| crystal | space group | system | functional | remark | result |
|---|---|---|---|---|---|
| BaCd2 | Imma | (110) surface, 8.8 Å film | HSE06 hybrid DFT | - | density of states within about 0.2 eV of the Fermi level 0.745 states/eV per atom |
| Cd₃Hg₂Se₂Te₃ | Cm | cadmium-site vanadium (next to 4 Te), 1 of 9 replaced | r2SCAN meta-GGA | doubtful: the moment doesn't fit the electron count, so bands are partly filled on this k-mesh | net spin moment of the cell 2.75 μB; largest spin moment on one atom 2.494 μB |